Simulation summary

compound & space group & case & theory & remark & result \\
\hline
Na2PbBr4 & Cmmm & - & PET-OMAD-S (machine-learned potential) & - & frequency of the lowest Γ-point optical mode (negative values denote imaginary frequencies) 29.02 cm^-1 \\
V2Co & Fmmm & - & PET-OMat-S (machine-learned potential) & doubtful: it relaxed to a cell whose proportions differ from the given one's by over 8% & frequency of the lowest Γ-point optical mode (negative values denote imaginary frequencies) 142.7 cm^-1 \\
Ti2RhAl3 & P3m1 & - & PET-OMAD-S (machine-learned potential) & - & frequency of the lowest Γ-point optical mode (negative values denote imaginary frequencies) 77.31 cm^-1 \\
L12 PtNi3 & - & biaxially strained by +1.5% in the (001) plane, cell otherwise fixed & PBEsol & - & frequency of the lowest Γ-point optical mode (negative values denote imaginary frequencies) 148.2 cm^-1 \\
Ca4Mg2BiAsSb2 & Pm & - & HSE06 & - & frequency of the lowest Γ-point optical mode (negative values denote imaginary frequencies) 59.23 cm^-1 \\
AlTaO4 & C2/c & - & r2SCAN & doubtful & frequency of the lowest Γ-point optical mode (negative values denote imaginary frequencies) 167.7 cm^-1; average high-frequency dielectric constant 4.657; long-wavelength refractive index n_∞ averaged over polarisation directions 2.158 \\
Ga3In2P4Sb & Cm & fixed Ga3In2As4Sb cell & r2SCAN & - & frequency of the lowest Γ-point optical mode (negative values denote imaginary frequencies) 60.11 cm^-1 \\
Lu2Mn3NiGa4 & C222 & - & MACE-MPA-0 (machine-learned potential) & not the ground state & frequency of the lowest Γ-point optical mode (negative values denote imaginary frequencies) 46.73 cm^-1 \\